* melt-quenched amorphous InGaZnO4 (quench rate 270 K/ps), Zn atom (neighbours O at 1.98, 2.03, 2.07, 2.16 and 2.45 Å; nearest metal Ga at 2.91 Å; 2.51 Å from the defect) at interstitial H (charge +1; as a hydroxyl; nearest metals In at 2.5 Å, Zn at 2.5 Å, Zn at 2.7 Å, Zn at 2.7 Å and In at 2.7 Å): r²SCAN ΔSCF (remark: not checked against measurements; a learned potential made the glass; without the cell's charged background, about 0.2 eV higher per unit of positive charge) EB(Zn 2p) − ⟨EB(Zn 2p, defect-free film)⟩ 0.78 eV